Task: estimate the RPBE-D3//r2SCAN+rVV10 result for SiMe4 adsorbed on bare rutile SnO2(110) (coverage 0.78 per nm², reacted: split into SiC3H9 (on O) and CH3O (with O from the surface, unbound), 1 Si-C bond opened) (remark: not checked against measurements; electrons probably enter the slab's conduction band, so it's sensitive to the cell and method; depends on the slab's thickness; other products may be lower).
Answer: reactive adsorption energy from the gas (negative if exothermic) -0.81 eV

Task: estimate the HSE06-D3//r2SCAN+rVV10 result for SiMe3Cl adsorbed on GaAs(110), with one OH on each top Ga and one H on each top As (coverage 0.74 per nm², reacted: split into SiC3H9 (on O) and Cl (on Ga), 1 Si-Cl bond opened) (remark: not checked against measurements; the surface is metastable, as it has a lower form; other products may be lower).
Answer: reactive adsorption energy from the gas (negative if exothermic) -1.50 eV